Computed values

With HSE06 on r2SCAN geometries, we obtain for InGaZnO4 (R3m) with Pb on 11.1% of the In sites (1.4×10²¹ cm⁻³) (crystal with Ga and Zn in separate layers, periodic array of neutral dopants, at the undoped r2SCAN lattice, no spin-orbit coupling) (remark: not checked against measurements) a theoretical average energy of the spin-majority Pb s gap state, referenced to the valence-band maximum of 1.97 eV, a theoretical minimum energy of the majority-spin Pb s impurity band in the band gap, measured from the valence-band edge of 1.91 eV, a theoretical upper edge of the majority-spin Pb s in-gap level relative to the VBM of 2.04 eV, an occupancy of the majority-spin in-gap Pb s level of 100 % and a Pb-projected weight of the majority-spin Pb s level within the bandgap of 37 %.

Calculations on the monoclinic β polymorph of Ga$_{2}$O$_{3}$ (C2/m) with Ga-site Pb doping (site fraction 4.17%, dopant density 1.6×10²¹/cm³) (ordered array of neutral impurities, 6 nearest-neighbor O, pure host's r2SCAN lattice, local symmetry C$_{s}$, spin-orbit coupling neglected) with TASK on r2SCAN geometries (remark: not checked against measurements; another form is close in energy, and other methods may prefer it) yield a theoretical average energy of the spin-majority Pb s gap state, referenced to the valence-band maximum of 2.51 eV, a theoretical minimum energy of the majority-spin Pb s impurity band in the band gap, measured from the valence-band edge of 2.33 eV, a theoretical upper edge of the majority-spin Pb s in-gap level relative to the VBM of 2.58 eV, an occupancy of the majority-spin in-gap Pb s level of 100 % and a Pb-projected weight of the majority-spin Pb s level within the bandgap of 39 %.